Simulation summary

beryllium mercury telluride BeHg4Te5 (space group I-4, no. 82)
functional: PBEsol
ΔEf: -0.18 eV atom⁻¹

BaGeAs (space group P-6m2, no. 187)
functional: PET-MAD-S 1.6 (machine-learned potential)
ΔEf: -0.73 eV atom⁻¹